Simulation summary

[binary-encounter-Bethe (BEB) theory on G0W0 levels//ωB97X-D3(BJ)] gaseous NHF2, name: difluoroamine (remark: not checked against measurements): total ionization cross section at an incident electron energy of 200 eV = 4.17 Å², total ionization cross section at an incident electron energy of 500 eV = 2.75 Å², total ionization cross section at an incident electron energy of 1000 eV = 1.75 Å²
[binary-encounter-Bethe (BEB) theory on G0W0 levels//ωB97X-D3(BJ)] gaseous XeF3, name: xenon trifluoride (remark: not checked against measurements): total ionization cross section at an incident electron energy of 200 eV = 7.15 Å², total ionization cross section at an incident electron energy of 500 eV = 4.57 Å², total ionization cross section at an incident electron energy of 1000 eV = 2.87 Å²
[binary-encounter-Bethe (BEB) theory on G0W0 levels//ωB97X-D3(BJ)] gaseous WF5(OiPr), name: pentafluoro(isopropoxo)tungsten (remark: not checked against measurements): total ionization cross section at an incident electron energy of 200 eV = 16.8 Å², total ionization cross section at an incident electron energy of 500 eV = 10.7 Å², total ionization cross section at an incident electron energy of 1000 eV = 6.74 Å²
[binary-encounter-Bethe (BEB) theory on G0W0 levels//ωB97X-D3(BJ)] gaseous ZnF2, name: zinc difluoride (remark: not checked against measurements): total ionization cross section at an incident electron energy of 200 eV = 5.14 Å², total ionization cross section at an incident electron energy of 500 eV = 3.67 Å², total ionization cross section at an incident electron energy of 1000 eV = 2.45 Å²
[binary-encounter-Bethe (BEB) theory on G0W0 levels//ωB97X-D3(BJ)] gaseous HNC, name: hydrogen isocyanide (remark: not checked against measurements): total ionization cross section at an incident electron energy of 200 eV = 3.02 Å², total ionization cross section at an incident electron energy of 500 eV = 1.81 Å², total ionization cross section at an incident electron energy of 1000 eV = 1.11 Å²
[binary-encounter-Bethe (BEB) theory on G0W0 levels//ωB97X-D3(BJ)] gaseous PO2(OH), name: hydroxodioxophosphorus (remark: not checked against measurements): total ionization cross section at an incident electron energy of 200 eV = 6.25 Å², total ionization cross section at an incident electron energy of 500 eV = 3.91 Å², total ionization cross section at an incident electron energy of 1000 eV = 2.43 Å²
[binary-encounter-Bethe (BEB) theory on G0W0 levels//ωB97X-D3(BJ)] gaseous SeOF3, name: trifluorooxoselenium (remark: not checked against measurements): total ionization cross section at an incident electron energy of 200 eV = 7.26 Å², total ionization cross section at an incident electron energy of 500 eV = 4.74 Å², total ionization cross section at an incident electron energy of 1000 eV = 3.00 Å²